Computed values

monoclinic CaSi₂O₅ was studied in BLYP, Reuss's bound, as under hydrostatic pressure, where its bulk modulus equals 149 GPa. When it is measured, the bulk modulus is 178.2 GPa (titanite structure, A2/a, isothermal, high-pressure phase, K' fixed at 4, high-pressure X-ray diffraction).
Within r²SCAN+U, Reuss's bound at 300 K, brownmillerite dicalcium ferrite is found to have a bulk modulus of 132 GPa.